Crystal; Symmetry; System; Method; Result; experiment
CsBaAs2P5; P2_1/m; NSP calculation; r2SCAN+rVV10; "density 3.34 g/cm³; cohesive energy 3.53 eV/atom"; -
MnS; P63/mmc; -; r²SCAN; density 4.25 g/cm³; MnS (α, cubic, Fm-3m): density = 4 g/cm³ (298 K)
BaSiP2; C2/c; -; r2SCAN+rVV10; "density 3.59 g/cm³; cohesive energy 4.28 eV/atom"; -
U4SeS; P-6m2; -; r²SCAN; "density 14.48 g/cm³; energy above competing phases 25 meV/atom; cohesive energy 5.60 eV/atom; states at Fermi level 1.40 per eV per atom"; -
gamma-CsPbI3; Pnma; -; r²SCAN; "density 5.14 g/cm³; energy above competing phases -20 meV/atom; cohesive energy 2.66 eV/atom"; -
NaFe2As2; I4/mmm; -; r²SCAN; "density 4.85 g/cm³; energy above competing phases -11 meV/atom; cohesive energy 3.53 eV/atom; states at Fermi level 0.15 per eV per atom"; -
LuIr3; P63/mmc; -; GGA-PBE; "density 19.05 g/cm³; energy above competing phases 197 meV/atom; cohesive energy 6.95 eV/atom; states at Fermi level 1.04 per eV per atom"; -
delafossite CuScO2; R-3m; -; r²SCAN; "density 4.59 g/cm³; energy above competing phases 9 meV/atom; cohesive energy 5.99 eV/atom"; -